Simulation summary

Formula	Space group	Method	Formation energy per atom [eV atom⁻¹]
AlNiLa₂Sr₂O₈	Cmmm	r2SCAN+U	-3.08
Au₂Cs₃I	Cmmm	r2SCAN	-0.82
InNbF6	R-3	r2SCAN+U	-3.02
Ti₂ZrN₃I₃	P2₁/m	r2SCAN+rVV10	-1.47
TcMnSr₂O₆	I4/m	r2SCAN+U	-2.52
GaLi₇Si₂	Amm2	r2SCAN	-0.28
NiBa₈Si	P4/nmm	r2SCAN	-0.15
AlLiTe₂	Cc	r2SCAN+rVV10	-0.82